Computed values

ZnScY2 (No. 99), neutral Zn_i, 32-atom cell, μ_i = μ_i(pure element) by N12 (remark: doubtful: it includes the strain energy of another functional's geometry) → formation energy 0.86 eV
La3N2S (P-3m1), neutral N vacancy, 24-atom cell, from the pure elements by r²SCAN+SOC → formation energy 3.82 eV
CuPdBa2P2 (No. 187), neutral V_Ba, 24-atom cell, μ_i = μ_i(pure element) by r2SCAN → formation energy 4.16 eV
AuLaSrSTe2 (No. 63), neutral La_Au, 36-atom cell, μ_i = μ_i(pure element) by PET-OMat-S+D3(BJ) (machine-learned potential) → formation energy -0.42 eV
MnYGeO5 (No. 2), neutral V_Y, 32-atom cell, μ_i = μ_i(pure element) by r²SCAN+rVV10 (remark: doubtful: it includes the strain energy of another functional's geometry) → formation energy 10.17 eV
In2SiO5 (No. 2), neutral Si_i, 32-atom cell, μ_i = μ_i(pure element) by PBEsol → formation energy 2.57 eV
Co2YSi2 (No. 139), neutral V_Co, 25-atom cell, μ_i = μ_i(pure element) by r2SCAN → formation energy 1.68 eV
AuPtSr2N (No. 123), neutral V_Sr, 30-atom cell, μ_i = μ_i(pure element) by HSE06 (remark: doubtful: it includes the strain energy of another functional's geometry) → formation energy 2.43 eV
AgAu6Zr (No. 12), neutral V_Ag, 32-atom cell, μ_i = μ_i(pure element) by r2SCAN → formation energy 0.82 eV
W8NbTa3 (No. 156), neutral V_W (site 2 of 8), 36-atom cell, μ_i = μ_i(pure element) by SCAN (remark: doubtful: it includes the strain energy of another functional's geometry) → formation energy 4.75 eV
CoRh5Mg2B2 (No. 127), neutral B_Rh (14-fold site), 40-atom cell, μ_i = μ_i(pure element) by r2SCAN → formation energy 2.54 eV
Rh2ScSi (No. 139), neutral Sc_Rh, 32-atom cell, μ_i = μ_i(pure element) by SCAN+rVV10 (remark: doubtful: it includes the strain energy of another functional's geometry) → formation energy 1.70 eV